Calculated properties

Compound & System & Method & Remark & Result \\
\hline
pristine RuAl (110) facet & C atom (bonded to O and Co, and to 2 Ru and Al of the surface; one of 2 alike) of intact adsorbed Co(CO)3(NO), coverage 1.00 per nm² & RPBE ΔSCF on r2SCAN+rVV10 geometries & its lab check passed, but had no case like this; at best metastable, as a reacted form is lower & BE(C 1s) relative to the Fermi edge with single-line experimental calibration 285.32 eV \\
thermal CoSi$_2$ ALD on Si-terminated CoSi$_2$(111) with the β-diketonate precursor Co(acac)3 pulsed before the co-reactant SiH$_2$Cl$_2$ & doses: 10 Pa for 2 s then 100 Pa for 10 s, with 5 s purges, acac: acetylacetonate & a mean-field microkinetic model on optB88-vdW//rev-vdW-DF2 (worse than guessing on published processes) & this model missed its lab check; growth from the precursor alone may be false; the model has no sink for the precursor's carbon, so any that stays limits growth; saturation is unsure, as dense layers rebuild the surface; no growth of CoSi2, with solid C favoured; that may be false, as this functional puts deposition too far uphill & net growth per cycle (GPC) of Co at 200 °C 0.00 atoms/nm²; net growth per cycle (GPC) of Si at 200 °C 0.00 atoms/nm² \\
the gas-phase dissociative electron attachment e⁻ + Si(OH)2(OEt) → Si(OH)(OEt) + OH⁻ & - & PBE0-D3(BJ)//ωB97X-D3(BJ) & not checked against measurements & thermochemical reaction threshold ΔE(0 K) 1.85 eV \\
atomic F on the W(110) surface & 1.8 F atoms/nm², most stable site & BEEF-vdW on rescaled rev-vdW-DF2 geometries & the same calculation in rev-vdW-DF2 missed its lab check on pure metals & adsorption energy (F taken from gaseous HF minus ½ H2, negative if exothermic) -1.17 eV \\